Simulation summary

When a neutral interstitial helium atom (He$_{\mathrm{i}}$) in SrMg$_{2}$Zn$_{9}$ in C2/m (vs. pure elements, 36 atoms/cell) is calculated with DFT (PBEsol), the defect formation energy is 1.78 eV.
We ran DFT (r2SCAN) on a neutral La vacancy (16-fold site) in La5Ru3Ga2 in I213 (40-atom cell, from the pure elements) (remark: doubtful) and found that its defect formation energy is 2.82 eV.